DFT results

Compound  System  Theory  Remark  C 1s BE (vs. E_vac of the adsorbate-free surface, one-point calibration to experiment) [eV]
monoclinic HfO2(001) after fluorination, with 7.6 F atoms/nm² in bridge sites  C atom (bonded to 3 F and C; C-F 1.33 to 1.37 Å, C-C 1.52 Å) of intact adsorbed hexafluoroacetylacetone (enol), 0.95 nm⁻² coverage  PBEsol ΔSCF on r²SCAN+rVV10 geometries  its lab check passed, but had no case like this; one of several forms of this termination; the surface is metastable, as it has a lower form; at best metastable, as a reacted form is lower  297.40